Q: What does DFT-r2SCAN give for tetragonal BaPd₂GaSb [P4/nmm, No. 129]?
A: The Ga 4p orbital occupancy per atom is 2.1, the mean energy of the filled gallium 4p states measured from the Fermi level is -2.69 eV, the Sb 5s orbital occupancy per atom is 1.7, the mean energy of the filled antimony 5s states measured from the Fermi level is -9.48 eV, the Sb 5p orbital occupancy per atom is 3.8 and the mean energy of the filled antimony 5p states measured from the Fermi level is -2.88 eV.

Q: What does DFT-r2SCAN give for orthorhombic PdAu₃ [Pmmn, No. 59]?
A: The Au–Au nearest-neighbor distance is 2.83 angstrom and the minimum Pd–Au interatomic distance is 2.85 angstrom.

Task: estimate the DFT-r2SCAN result for tetragonal BaCaZr₂O₆ [P4/mmm, No. 123].
Answer: hole effective mass mh* in the (001) plane 2.1 m0 and hole effective mass along [001] 1.8 m0

Task: estimate the DFT-r2SCAN result for orthorhombic LaPdAl₃ [Pnma, No. 62].
Answer: real dielectric function ε1(633 nm) 0.03 and optical dielectric constant (imaginary part, 633 nm) 21